Calculated properties

C14H8Fe2N6O4S4 in #2
functional: LDA
largest spin moment on one atom: 1.647 μB

Na2FeBr4 in Cmmm, spins 120° spiral
functional: BLYP
largest spin moment on one atom: 3.441 μB

UPt in #63, (001) plane strained biaxially by +3.6%, remaining dimensions unchanged
functional: TM
remark: doubtful: a label or description may not fit the structure that was computed
largest spin moment on one atom: 1.635 μB

MoPO5 in #15
functional: r2SCAN
largest spin moment on one atom: 0.946 μB